Simulation summary

Crystal & Space group & System & Theory & Remark & Result \\
\hline
Sr2CaMgF8 & I4/mmm, No. 139 & - & r2SCAN meta-GGA & - & mean electronic relative permittivity 2.172 \\
strontium hydride bromide & P4/nmm, No. 129 & V_H[0] defect, 24-atom cell, from the pure elements & SevenNet-l3i5 (machine-learned potential) & - & formation energy 0.63 eV \\
Si2CGe & P3m1 & - & PET-MAD-S 1.6 (machine-learned potential) & - & volume 15.2 Å³/atom \\
Na2LiN3O6 & Imm2, No. 44 & - & PBE+D4 & doubtful: it includes the strain energy of another functional's geometry & formation energy -0.95 eV/atom \\
GeCrTe3 & - & sheet & rSCAN & - & ionization energy 5.13 eV \\
TaMoN2 & P-3m1, No. 164 & - & PET-OMat-S (machine-learned potential) & - & shear modulus (Hill average) 205.5 GPa; Young's modulus (Hill average) 513.2 GPa; elastic constant C11 523.6 GPa; elastic constant C12 212.7 GPa; elastic constant C13 226.5 GPa; elastic constant C33 724.6 GPa \\
MnFe3 & P-6m2, No. 187 & (11-20) facet, 6.1 Å film & PW91 & doubtful & density of states within about 0.2 eV of the Fermi level 2.040 states/eV per atom \\
K2ZnCdO3 & P2_1, No. 4 & - & DFT (PBEsol) & - & hole mass (harmonic mean over directions) 0.711 m_e; energy of mixing from K2Cd2O3 and K2Zn2O3 in the P21/c structure -2.814 meV/atom \\
SnZrF6 & P2/c & sheet, 2 layers & PBE0@PBE & - & calculated smallest direct gap 5.997 eV \\
Li2Mg3As2Se & P4/mmm & neutral As vacancy, 32-atom cell & DFT (PBEsol) & - & mean outward shift of the defect site's first shell of neighbours 0.181 Å; largest shift of a host atom 0.513 Å \\
TiMoWReS8 & Pmm2, No. 25 & - & PBE+D3(BJ) & - & density of states within about 0.4 eV of the Fermi level 0.415 states/eV per atom; energy of mixing from TiMo2ReS8 and TiW2ReS8 in the Pmm2 structure 1.490 meV/atom \\
1T-tantalum diselenide & P-3m1, No. 164 & - & rev-vdW-DF2 & - & density of states within about 0.2 eV of the Fermi level 0.487 states/eV per atom; mean Fermi velocity 5.698 10⁵ m/s \\